First-principles data

| Compound | System | Theory | Remark | Result |
|---|---|---|---|---|
| model SiOCH: methylated a-SiO2, 2.8 Si-CH3 nm⁻², 1.4 OH nm⁻² | reaction O-H* + Ru(EtCp)2 → O-Ru(EtCp)* + EtCpH (Ru(EtCp)2 = bis(ethylcyclopentadienyl)ruthenium) at a full inhibitor layer of benzoic acid (bound by PhCOOH + OH* → C7H5O2* + H2O; 0.7 per nm²), supercell area 1.45 nm², p_gas = 10 Pa | transition-state theory on r2SCAN+rVV10 | not checked against measurements; one patch of a glass that a learned potential made; the separated products may be too high; the slab may have a lower form; with estimated vibrations | Arrhenius activation energy of desorption of the gaseous product (250 °C) 1.30 eV; log10 of the prefactor of desorption of the gaseous product in s⁻¹ (250 °C) 19.2; log10 of the rate constant of desorption of the gaseous product in s⁻¹ (250 °C) 6.7 |
| amorphous Al2O3 with 7.2 OH per nm² | reaction O-H* + Ru(EtCp)2 → O-Ru(EtCp)* + EtCpH (Ru(EtCp)2 = bis(ethylcyclopentadienyl)ruthenium) at a full inhibitor layer of bis(dimethylamino)dimethylsilane (bound by SiMe2(NMe2)2 + H* → SiC4H12N* + C2H7N; 1.8 per nm²), less one molecule per cell,, 1.11 nm² cell, gas at 10 Pa | transition-state theory on optB88-vdW//r2SCAN+rVV10 | not checked against measurements; one patch of a glass that a learned potential made; the slab has a lower form; with estimated vibrations | Arrhenius activation energy of desorption of the gaseous product (250 °C) 1.05 eV; log10 of the rate constant of desorption of the gaseous product in s⁻¹ (250 °C) 10.1 |
| amorphous Si3N4 surface with 4.3 NH2 nm⁻² and 4.3 NH nm⁻² | reaction N-H* + Ru(EtCp)2 → N-Ru(EtCp)* + EtCpH (Ru(EtCp)2 = bis(ethylcyclopentadienyl)ruthenium) at a full inhibitor layer of butylamine (bound by BuNH2 → C4H11N*; 1.7 per nm²), supercell area 1.16 nm², p_gas = 10 Pa | transition-state theory on ωB97M-V//r2SCAN+rVV10 | not checked against measurements; its edge-sharing tetrahedra may be unusually reactive; one patch of a glass that a learned potential made; the slab has a lower form; with estimated vibrations | Arrhenius activation energy of desorption of the gaseous product (250 °C) 0.60 eV; log10 of the rate constant of desorption of the gaseous product in s⁻¹ (250 °C) 12.6 |